Computed values

## hexagonal lanthanum oxide (P-3m1), complex formed by an Al atom occupying a La lattice site and a F atom occupying an O lattice site, charge 0, spin 1/2, on the O site with 6 La at a mean 2.73 Å, about C1 symmetry, nucleus: La with 7 O at 2.33 to 2.74 Å, 3.86 Å from the atom with the most spin
r2SCAN on HSE06 geometries results
remark: the cell is far too small for this state; the isotropic part lacks core polarization
isotropic ¹³⁹La hyperfine coupling a: 20.5 MHz
axial ¹³⁹La hyperfine coupling b (A∥ = a + 2b): -0.36 MHz